- HfSiO4 (Pmn21), (100) surface, 6.0 Å film: DFT (r2SCAN) ionization potential 7.4 eV
- InBP2 (R3m), (11-20)-oriented surface, t_film = 7.4 Å: rSCAN conduction band minimum below the vacuum level 4.5 eV